| Crystal | Case | Theory | Mean O–Al distance (defect O to 2 Al neighbours) [Å] |
|---|---|---|---|
| aluminum nitride (AlN) | Zr–O complex (ZrAl–ON), charge state -2, C1 symmetry | PBEsol at r2SCAN's lattice | 1.833 |